First-principles data

r2SCAN gives CuAuS3 in C2/c (element: Au) an average screening-induced shift of the gold 4f7/2 level of 0.12 eV.